Computed values

1. BiNaSe₂ in C2/c, #15, carriers: electrons: HSE06 hybrid DFT minimum direct CB1–CB2 splitting near the CBM (HSE06, up to 5 eV) 0.43 eV
2. Bi₂ILaTe₄ in P3m1, #156: optB86b-vdW mean atomic volume 37.9 Å3/atom